{"compound": "Ba2Hg3O14Pd7", "space_group": "C2/m", "system": "platinum substitutional on palladium (Pt_Pd) (site 4 of 4), site fraction 1/7", "method": "DFT (PBE)", "substitution energy [eV]": -0.20}
{"compound": "YLuZn17", "space_group": "R3m", "method": "LAK", "remark": "doubtful: it includes the strain energy of another functional's geometry", "energy of mixing from Y2Zn17 and Lu2Zn17 in the R-3m structure [meV/atom]": 0.285}